According to r²SCAN+rVV10, Dy$_4$Se$_3$ (R-3m) has a density of 8.40 g/cm³, an energy above competing phases of 25 meV/atom and a states at Fermi level of 0.38 per eV per atom. At the r²SCAN+rVV10 level, the (211) surface of HfZr2Ge2 (P4/mbm) shows a work function of 3.88 eV. According to DFT-r2SCAN, the (20-21) surface of Cr2GeC MAX phase (P63/mmc) has a surface energy of 1.68 J/m². At the DFT-r2SCAN level, the (10-1) Y$_3$InO$_6$ surface (P1) (remark: may be polar) shows a surface energy of 1.49 J/m².